Computed values

formula	space group	system	functional	remark	result
low-cristobalite SiO$_2$(101) (single-silanol coverage: 4.9 nm⁻²)	-	band of the symmetric O-C stretch of CH bonded to two O (mixed with the bend of CH bonded to two O; one mode per cell) at the reacting site after the step O-HfCl3* + HCOOH → O-HfCl2(O2CH)* + HCl (earlier: HfCl4 binds at O-H and loses Cl as HCl), 1.6 nm² cell	rev-vdW-DF2	the product may have lower forms	mean bond length ⟨r⟩ of the stretching bonds 1.280 Å
gas-phase abstraction Rh(MeCp)(chd) + NH2 → Rh(cyclo[CH2CHCHCHCHCH])(MeCp) + NH3	-	chd: 1,3-cyclohexadiene	transition-state theory with Eckart tunneling on r2SCAN-D4//ωB97X-D3(BJ)	not checked against measurements; overstated, as the saddle lies below the reactants	log10 of the high-pressure-limit rate constant (cm³ molecule⁻¹ s⁻¹) at 100 °C -12.6; log10 of the high-pressure-limit rate constant (cm³ molecule⁻¹ s⁻¹) at 200 °C -12.7; log10 of the high-pressure-limit rate constant (cm³ molecule⁻¹ s⁻¹) at 300 °C -12.7; log10 of the high-pressure-limit rate constant (cm³ molecule⁻¹ s⁻¹) at 400 °C -12.7
GaN	-	(F$_{\mathrm{N}}$ + Mn$_{\mathrm{Ga}}$) complex, charge +1, spin 5/2, about Cs symmetry, nucleus: Ga with 4 N at 1.90 to 1.96 Å, 3.24 Å from the atom with the most spin	HSE06	-	nuclear quadrupole coupling constant (NQCC) of gallium-69 -12.6 MHz; η$_{EFG}$ 0.89; integrated spin magnetization in the atom's Voronoi volume 0.010 electrons; atomic s spin population ρ$_s$ (PAW sphere) 0.002 electrons; p-projected spin magnetization within the atom's PAW sphere 0.004 electrons; integrated d spin density inside the atomic PAW sphere 0.002 electrons
HfO$_2$	Pca2$_1$, no. 29	(La$_{\mathrm{Hf}}$ + La$_{\mathrm{Hf}}$) complex, charge -1, spin 1/2, about C1 symmetry, nucleus: Hf with 7 O at 2.10 to 2.15 Å, 2.13 Å from the atom with the most spin	HSE06	this charge is never the stable one; the defect's images may have set the spin's place; the electron may be partly the host's own; the isotropic part lacks core polarization	smallest-magnitude principal value of the ¹⁷⁷Hf hyperfine tensor -14.5 MHz; ¹⁷⁷Hf A-tensor eigenvalue of intermediate magnitude -14.7 MHz; ¹⁷⁷Hf principal hyperfine coupling constant (largest in magnitude) -16.1 MHz
ZnTe	F-43m	C on Zn's site, neutral, 1e20 defects/cm³	HSE06 (partly with r2SCAN force constants) + T-matrix and Boltzmann transport	the same calculation in r2SCAN missed its lab check; from a small supercell, whose images affect the defect strongly	lattice contribution to the thermal conductivity at 200 K 12.6 W/m·K; lattice contribution to the thermal conductivity at 400 K 7.52 W/m·K; lattice contribution to the thermal conductivity at 600 K 5.24 W/m·K
C at the Ga site near the GaN(0001) interface with Al$_2$O$_3$ on top	-	1.3 Å into the GaN from interface 1, the Ga face, (0001), of GaN against Al2O3	r2SCAN	one site in one model; the same calculation in HSE06 missed its lab check	(+1/0) charge transition level above the VBM of GaN 2.04 eV
H interstitial defect in a-In-Ga-Sn-Zn-O (In:Ga:Sn:Zn = 2:1:1:2 at.)	-	mean over samples	DD-PBE0	a learned potential made the glass; not checked against measurements	depth of the (+1/-1) level below the conduction band edge with each charge state at its most stable site and only the hydride counted at -1 -0.77 eV
amorphous GaZnO_x (Ga/Zn = 2/1)	-	Zn atom (bonded to 4 O; 3.49 Å from the defect) at interstitial H (charge -1; as H on metal; nearest metals Zn at 1.7 Å, Zn at 1.7 Å, Ga at 2.5 Å, Ga at 3.1 Å and Ga at 3.3 Å)	HSE06 on r2SCAN geometries	such values missed their lab check; a learned potential made the glass; usually not the lowest form at this charge; includes a lasting rearrangement of the glass; the sign means little, as η is near 1	nuclear quadrupole coupling constant C_Q of ⁶⁷Zn -14.4 MHz
amorphous In-Ga-Zn oxide (In:Ga:Zn = 3:2:1)	-	O atom (bonded to 3 In and 1 Ga; 3.65 Å from the defect) at an O vacancy (charge +2; the missing O was bonded to 4 In; nearest metals In at 2.3 Å, In at 2.4 Å, In at 2.6 Å, In at 2.7 Å and Ga at 3.3 Å)	HSE06 on r2SCAN geometries	such values missed their lab check; a learned potential made the glass; the structure isn't a minimum in HSE06	¹⁷O quadrupole coupling constant (C_Q) -2.80 MHz
InAs	F-43m, no. 216	under a constant hydrostatic pressure of 4 GPa, in tension along [100], other stresses relaxed, stress and strain counted from the hydrostatic state	r2SCAN	past the first instability in r2SCAN	smallest indium–arsenic separation at maximum stress between atoms that were neighbours at zero strain 2.74 Å; longest In-As distance at maximum stress among pairs that are neighbours in the undeformed lattice 2.74 Å
amorphous InGaZnO$_4$ generated with a cooling rate of 270 K/ps	-	O atom (bonded to 3 In and 1 Ga; 2.75 Å from the defect) at an O vacancy with one H 2.3 Å away (charge -1; as H on metal; the missing O was bonded to 2 In and 2 Zn; the metals nearest to the vacant site are Zn at 1.6 Å, In at 1.8 Å, Zn at 1.9 Å, In at 2.3 Å and Ga at 3.4 Å)	r2SCAN	not checked against measurements; a learned potential made the glass; it may ionize in a larger cell; metals trap two of the electrons, and in HSE06 such forms are almost never as stable as charge +1; without the cell's charged background, about 0.2 eV higher per unit of positive charge; with the core hole its sign may differ	initial-state chemical shift of the O 1s binding energy from its mean in the defect-free film 0.12 eV; O 1s binding energy shift without final-state effects, relative to the same atom in the absence of the defect 0.10 eV
a shorted capacitor of tetragonal (P42/nmc) ZrO2 (100) between Ni(001) electrodes	-	8 cation planes thick, clamped to the polar phase's lattice, pseudocubic indices, fourfold axis in the plane along the polar phase's long axis, fcc Ni strained to fit the film, abrupt single-domain model	r2SCAN+rVV10	the same calculation in HSE06 missed its lab check	electron injection barrier (average of top and bottom contacts) 0.99 eV; average p-type Schottky barrier height of the two interfaces 3.65 eV
hmds⁻ + AsCl$_2$ channel of dissociative electron attachment to gaseous AsCl$_2$(hmds)	-	hmds: bis(trimethylsilyl)amido	PBE0-D3(BJ)//ωB97X-D3(BJ)	not checked against measurements	thermochemical threshold E$_{th}$(0 K) 0.69 eV
outward diffusion of S at the Mo(111) surface	-	1.9 S atoms/nm², from its most stable site 2.15 to 4.3 Å deep to that on the surface	RPBE on rescaled rev-vdW-DF2 geometries	not checked against measurements; metastable, as a structure with a displaced host atom lies over 1 eV lower; the saddle leads to a state with a displaced host atom; not the effective barrier, as the route passes a lower minimum that would trap the atom	E$_{TS}$ − E$_{IS}$ without zero-point energy 0.61 eV
amorphous InGaO_x (In/Ga = 1/1)	-	O atom (neighbours Ga at 1.86 Å (which has 5 O), In at 2.07 Å (4 O), In at 2.16 Å (5 O); 2.78 Å from the defect) at an O vacancy (charge 0; the missing O was bonded to 3 In and 1 Ga; nearest metals Ga at 1.6 Å, In at 2.1 Å, In at 2.3 Å, In at 2.6 Å and In at 3.2 Å), 1 eV broadening, energy scale calibrated to ZnO's measured peak	r2SCAN with half a core hole	such values missed their lab check; a learned potential made the glass	O K-edge XANES onset energy at σ = 0.25 Mb 531.30 eV; absorption-weighted mean photon energy ⟨E⟩ at the O K edge from 528 to 548 eV 538.65 eV; O K-edge XANES peak energy (peak 1 of 2) 533.9 eV; photon energy of O K-edge absorption peak 2 of 2 538.7 eV
polar Pca2₁ phase of Hf$_{0.5}$Zr$_{0.5}$O$_2$ with 12.5 cat.% La and compensating vacancies on 3.12% of O sites	-	clamped to the polar phase's (111) plane at +2% biaxial strain, in its own lowest orientation, one quasi-random Hf14Zr14La4O62 cell	r2SCAN+rVV10	the best-oriented polar phase is strongly distorted	effective CN of La 7.4; average first-shell bond length of La 2.458 Å; effective CN of Hf 6.6; average first-shell bond length of Hf 2.146 Å; effective CN of Zr 6.1; average first-shell bond length of Zr 2.133 Å